Compound & Space group & Theory & Plasma frequency [eV] & Rms Fermi velocity [×10⁵ m/s] & Resistivity times mean free path [×10⁻¹⁶ Ω m²] & Lowest plasma frequency [eV] & Highest plasma frequency [eV] & Resistivity times mean free path along best axis [×10⁻¹⁶ Ω m²] \\
\hline
HfZr5N3 & Cmmm & r2SCAN & 3.79 & 4.58 & 16.1 & 2.90 & 5.06 & 9.02 \\
Ag1 Ba1 Sb2 Zn1 & I$\bar{4}$m2, #119 & r2SCAN+rVV10 & 3.69 & 6.37 & 24.7 & 3.11 & 4.64 & 17.7 \\
Au5 Sc4 Ti1 & P4/mmm, #123 & r2SCAN & 5.21 & 5.71 & 10.9 & 5.00 & 5.31 & 10.4 \\
Mg5Rh4Pd & P4/mmm & r2SCAN & 5.98 & 7.20 & 10.2 & 4.96 & 6.42 & 8.57 \\
PtAl3 & P21/m & r2SCAN & 5.30 & 8.68 & 16.0 & 4.53 & 5.81 & 13.3 \\
Ba2 Pt4 Sn3 Zn1 & P$\bar{4}$m2, #115 & r2SCAN & 3.97 & 5.18 & 17.2 & 2.91 & 4.41 & 13.9 \\
S2 Se2 V5 & C2/m, #12 & r2SCAN & 0.47 & 1.73 & 445 & 0.06 & 0.81 & 158 \\
Fe1 Mn5 V6 & Immm, #71 & r2SCAN & 4.10 & 3.59 & 12.0 & 4.02 & 4.19 & 11.3 \\
CaCo2Si2N & I4/mmm & r2SCAN & 3.25 & 3.21 & 17.1 & 2.82 & 3.44 & 14.5 \\
Bi2 Nb3 S6 & P6$_3$/mcm, #193 & r2SCAN & 2.53 & 4.07 & 33.7 & 2.43 & 2.58 & 28.6 \\
Bi1 P1 & C2/m, #12 & r2SCAN+rVV10 & 4.55 & 13.0 & 31.6 & 0.77 & 7.76 & 10.9 \\
MgAg2Zn6 & Immm & r2SCAN & 7.48 & 11.2 & 10.4 & 7.42 & 7.53 & 9.61 \\